First-principles data

Task: estimate the a collision-limit estimate on r²SCAN-D4//PBE0-D3(BJ) with Lindemann falloff result for the gas-phase reaction MoOF → MoO + F (remark: not checked against measurements).
Answer: decadic logarithm of the maximum rate coefficient in s⁻¹ at 300 °C in 100 Pa of N$_{2}$ -43.1

Task: estimate the rev-vdW-DF2 result for the dissociation step Si$_{2}$Cl$_{6}$(a) → 2 SiCl$_{3}$(a) on IrSi(011) with an outermost Si layer (cell edges b < a < c) (remark: not checked against measurements).
Answer: surface reaction energy ΔE, each adsorbate in its own cell -2.55 eV